With r2SCAN+rVV10, we obtain for a gain peak (mostly the antisymmetric Si-O stretch of O bonded to two Si) in the infrared difference spectrum (after less before, reacting groups only, field normal to the surface, 20 cm-1 line width) of the step O-H* + SiMe3(NC4H8) → O-SiMe2(NC4H8)* + CH4 on a-SiO₂ with 4.1 surface OH sites per nm² (cell area 1.5 nm²) (remark: not checked against measurements; one small patch, and a learned potential made the glass; the product may have lower forms) a gain in integrated IR intensity per cell, taken as that of one line of matching height of 240 km/mol.